DFT results

Crystal & Space group & Case & Method & Calculated band gap [eV] \\
\hline
ZrMnPt2 & - & (100) film, about 8 Å thick, with Ti for the outermost Mn & PBEsol+DMFT & 0.0 \\
Ba2PbF6 & Immm & - & GLLB-SC & 8.3 \\
Au$_{4}$GeBi$_{2}$ & P2$_{1}$/m & (010) facet, t$_{film}$ = 9.2 Å & HSE06 hybrid DFT & 0.0 \\
yttrium niobium silicide YNbSi & P4/nmm & (100) facet, t$_{film}$ = 13.9 Å & SCAN+rVV10 & 0.0 \\